hexagonal Y2O2S in P-3m1 / PBEsol / volume 16.0 Å³/atom